First-principles data

According to DFT-r2SCAN, an In atom (with a share of the trapped electrons; neighbours O at 2.12, 2.19, 2.26, 2.36 and 2.52 Å; nearest metal In at 3.26 Å; 2.86 Å from the defect) at interstitial H (charge -1; as a hydroxyl; nearest metals In at 2.5 Å, In at 2.7 Å, In at 2.9 Å, In at 2.9 Å and In at 3.1 Å) in amorphous In₂O₃ (remark: such values missed their lab check, which had only other elements; a learned potential made the glass; the structure isn't a minimum in HSE06; it may ionize in a larger cell; metals trap two of the electrons, and in HSE06 such forms are almost never as stable as charge +1) has a ¹¹⁵In quadrupolar coupling constant C_Q of -182 MHz and an asymmetry parameter of the nuclear quadrupole interaction of 0.21.
According to LAK on r²SCAN geometries, an In atom (bonded to 6 O; 3.11 Å from the defect) at interstitial H (charge -1; as a hydroxyl; nearest metals Ga at 2.4 Å, In at 2.7 Å, Ga at 2.8 Å, Ga at 3.0 Å and Ga at 3.0 Å) in amorphous InGaZnO_x (In/Ga/Zn molar ratio 3/2/1) (remark: such values missed their lab check, which had only other elements; a learned potential made the glass; metals trap two of the electrons, and in HSE06 such forms are almost never as stable as charge +1) has a ¹¹⁵In quadrupolar coupling constant C_Q of 222 MHz.
According to DFT-r2SCAN, an In atom (bonded to 5 O and 1 H; to 6 O without the defect; 1.93 Å from the defect) at an O vacancy holding two H (charge 0; as two H on metals; the missing O was bonded to 3 In and 1 Zn; nearest metals In at 2.2 Å, Zn at 2.2 Å, In at 2.3 Å, In at 2.5 Å and Ga at 3.2 Å) in amorphous In-Ga-Zn oxide (In:Ga:Zn = 4:1:1) (remark: such values missed their lab check, which had only other elements; a learned potential made the glass) has a ¹¹⁵In quadrupolar coupling constant C_Q of 64 MHz and an asymmetry parameter of the nuclear quadrupole interaction of 0.59.
At the LAK on r²SCAN geometries level, an In atom (bonded to 5 O; 3.63 Å from the defect) at an O vacancy with one H 2.3 Å away (charge -1; as H on metal; the missing O was bonded to 2 In and 2 Zn; the metals nearest to the vacant site are Zn at 1.6 Å, In at 1.8 Å, Zn at 1.9 Å, In at 2.3 Å and Ga at 3.4 Å) in InGaZnO₄ quenched into the amorphous state at 270 K ps⁻¹ (remark: such values missed their lab check, which had only other elements; a learned potential made the glass; it may ionize in a larger cell; metals trap two of the electrons, and in HSE06 such forms are almost never as stable as charge +1) shows a ¹¹⁵In quadrupolar coupling constant C_Q of -231 MHz.